Calculated properties

r2SCAN meta-GGA run on rhombohedral Sc2InSbO6 [R3, rhombohedral], on the lattice of Sc2BiSbO6 finished: bulk modulus K = 39 GPa